Simulation summary

1. zinc-blende SiC, F_C, charge state +3, free-carrier scattering neglected, defect concentration 1 × 10²⁰ cm⁻³: r2SCAN + T-matrix and Boltzmann transport (remark: this method missed its lab check on dopants that give free carriers; rough, as a distortion around the defect is nearly unstable) mode-averaged phonon scattering rate at 2 THz due solely to defect-induced mass disorder 0.0041 ns⁻¹, mode-averaged phonon scattering rate at 3 THz due solely to defect-induced mass disorder 0.022 ns⁻¹, mode-averaged phonon scattering rate at 4 THz due solely to defect-induced mass disorder 0.075 ns⁻¹, mode-averaged phonon scattering rate at 6 THz due solely to defect-induced mass disorder 0.48 ns⁻¹, mode-averaged phonon scattering rate at 8 THz due solely to defect-induced mass disorder 2.3 ns⁻¹, mode-averaged phonon scattering rate at 12 THz due solely to defect-induced mass disorder 2.6 ns⁻¹
2. wurtzite ZnO (P63mc), As_O, charge state -1, free-carrier scattering neglected, defect concentration 1 × 10²⁰ cm⁻³: HSE06 (partly with r2SCAN force constants) + T-matrix and Boltzmann transport (remark: the same calculation in r2SCAN missed its lab check on dopants that give free carriers; the longest shear waves are probably too slow) mode-averaged phonon scattering rate at 0.5 THz due solely to defect-induced mass disorder 0.0088 ns⁻¹, mode-averaged phonon scattering rate at 1 THz due solely to defect-induced mass disorder 0.14 ns⁻¹
3. w-AlN, Fe_Al, neutral defect with 5 unpaired electrons, concentration 1 × 10²⁰ cm⁻³: PBEsol (partly with r2SCAN force constants) + T-matrix and Boltzmann transport (remark: the same calculation in r2SCAN missed its lab check; leaves out scattering by the defect's spin or reorientation) mode-averaged phonon scattering rate at 2 THz due solely to defect-induced mass disorder 0.17 ns⁻¹, mode-averaged phonon scattering rate at 3 THz due solely to defect-induced mass disorder 1.1 ns⁻¹, mode-averaged phonon scattering rate at 4 THz due solely to defect-induced mass disorder 4.7 ns⁻¹, mode-averaged phonon scattering rate at 6 THz due solely to defect-induced mass disorder 69 ns⁻¹, mode-averaged phonon scattering rate at 8 THz due solely to defect-induced mass disorder 47 ns⁻¹, mode-averaged phonon scattering rate at 12 THz due solely to defect-induced mass disorder 37 ns⁻¹
4. c-BN, P_B, charge state +1, 1 unpaired electron, free-carrier scattering neglected, defect concentration 1 × 10²⁰ cm⁻³: r2SCAN + T-matrix and Boltzmann transport (remark: this method missed its lab check on dopants that give free carriers; leaves out scattering by the defect's spin or reorientation) mode-averaged phonon scattering rate at 3 THz due solely to defect-induced mass disorder 0.062 ns⁻¹, mode-averaged phonon scattering rate at 4 THz due solely to defect-induced mass disorder 0.21 ns⁻¹, mode-averaged phonon scattering rate at 6 THz due solely to defect-induced mass disorder 1.4 ns⁻¹, mode-averaged phonon scattering rate at 8 THz due solely to defect-induced mass disorder 6.9 ns⁻¹, mode-averaged phonon scattering rate at 12 THz due solely to defect-induced mass disorder 110 ns⁻¹, mode-averaged phonon scattering rate at 16 THz due solely to defect-induced mass disorder 84 ns⁻¹
5. C (Fd-3m), Nb on C's site, charge -1, 2 unpaired electrons, no free-carrier scattering, 1e20 defects/cm³: HSE06 (partly with r2SCAN force constants) + T-matrix and Boltzmann transport (remark: the same calculation in r2SCAN missed its lab check on dopants that give free carriers; leaves out scattering by the defect's spin or reorientation; from a small supercell, whose images affect the defect strongly) mode-averaged phonon scattering rate at 4 THz due solely to defect-induced mass disorder 2.8 ns⁻¹, mode-averaged phonon scattering rate at 6 THz due solely to defect-induced mass disorder 31 ns⁻¹, mode-averaged phonon scattering rate at 8 THz due solely to defect-induced mass disorder 450 ns⁻¹, mode-averaged phonon scattering rate at 12 THz due solely to defect-induced mass disorder 160 ns⁻¹, mode-averaged phonon scattering rate at 16 THz due solely to defect-induced mass disorder 68 ns⁻¹, mode-averaged phonon scattering rate at 24 THz due solely to defect-induced mass disorder 75 ns⁻¹
6. zinc indium gallium oxide ZnInGaO4 (R3m), Ca_In, ordered structure, -1 charge state, defect concentration 1×10²⁰ cm⁻³, electron-phonon scattering neglected: r2SCAN + T-matrix and Boltzmann transport (remark: this method missed its lab check on dopants that give free carriers; the real, disordered material conducts heat much less well) mode-averaged phonon scattering rate at 0.5 THz due solely to defect-induced mass disorder 0.0064 ns⁻¹, mode-averaged phonon scattering rate at 1 THz due solely to defect-induced mass disorder 0.093 ns⁻¹, mode-averaged phonon scattering rate at 1.5 THz due solely to defect-induced mass disorder 0.48 ns⁻¹, mode-averaged phonon scattering rate at 2 THz due solely to defect-induced mass disorder 1.1 ns⁻¹, mode-averaged phonon scattering rate at 3 THz due solely to defect-induced mass disorder 11 ns⁻¹, mode-averaged phonon scattering rate at 4 THz due solely to defect-induced mass disorder 19 ns⁻¹
7. beta-Si3N4 (P63/m), In_Si, charge state -1, free-carrier scattering neglected, defect concentration 1 × 10²⁰ cm⁻³: r2SCAN + T-matrix and Boltzmann transport (remark: this method missed its lab check on dopants that give free carriers; this method makes the pure crystal's conductivity far too high) mode-averaged phonon scattering rate at 2 THz due solely to defect-induced mass disorder 1.6 ns⁻¹, mode-averaged phonon scattering rate at 3 THz due solely to defect-induced mass disorder 15 ns⁻¹, mode-averaged phonon scattering rate at 4 THz due solely to defect-induced mass disorder 59 ns⁻¹, mode-averaged phonon scattering rate at 6 THz due solely to defect-induced mass disorder 190 ns⁻¹, mode-averaged phonon scattering rate at 8 THz due solely to defect-induced mass disorder 91 ns⁻¹, mode-averaged phonon scattering rate at 12 THz due solely to defect-induced mass disorder 65 ns⁻¹
8. cubic InP (F-43m), Cu_In, charge state -2, free-carrier scattering neglected, defect concentration 1 × 10²⁰ cm⁻³: r2SCAN + T-matrix and Boltzmann transport (remark: this method missed its lab check on dopants that give free carriers; the change in the bonds probably reaches beyond the atoms calculated) mode-averaged phonon scattering rate at 0.5 THz due solely to defect-induced mass disorder 0.010 ns⁻¹, mode-averaged phonon scattering rate at 1 THz due solely to defect-induced mass disorder 0.20 ns⁻¹, mode-averaged phonon scattering rate at 1.5 THz due solely to defect-induced mass disorder 1.6 ns⁻¹, mode-averaged phonon scattering rate at 2 THz due solely to defect-induced mass disorder 11 ns⁻¹, mode-averaged phonon scattering rate at 3 THz due solely to defect-induced mass disorder 59 ns⁻¹